Cs₂Ni₃Se₄ (Fmmm) by r2SCAN+rVV10 → root-mean-square displacement of selenium atoms along a at 298 K 0.111 Å, rms vibrational amplitude of Se in the b direction at 298 K 0.109 Å, u_rms of Se along c at 298 K 0.123 Å